Q: What does transition-state theory on optB88-vdW//r2SCAN+rVV10 give for the reaction [C4H9S]* + GaMe3 → Me* + [C4H9S]GaMe2 (GaMe3 = trimethylgallium) at a full inhibitor layer of butanethiol (bound by BuSH + OH* → C4H9S* + H2O; 3.3 per nm²) on amorphous HfO2 with 6.7×10¹⁴ OH/cm² (lateral cell area 1.19 nm², under 10 Pa of gas) (remark: not checked against measurements; from a constrained structure, not a true saddle; one patch of a glass that a learned potential made; the products lie above the transition state; with estimated vibrations)?
A: The log10 of the net turnover frequency in s⁻¹ at 150 °C, neglecting competing reactions is -5.2, the log10 of the net turnover frequency in s⁻¹ at 250 °C, neglecting competing reactions is -4.7 and the log10 of the net turnover frequency in s⁻¹ at 350 °C, neglecting competing reactions is -4.3.

Q: What does transition-state theory on rev-vdW-DF2//r2SCAN+rVV10 give for bis(ethylcyclopentadienyl)ruthenium adsorbed on a full inhibitor layer of (3-aminopropyl)triethoxysilane (bound by APTES → SiC9H22NO3* + ½ H2; 1.3 per nm²), less one molecule per cell, on clean Ru(0001) surface (lateral cell area 1.57 nm², under 10 Pa of gas) (remark: not checked against measurements; with estimated vibrations)?
A: The log10 θ_eq of the intact molecule at 250 °C, neglecting reactions is 0.0.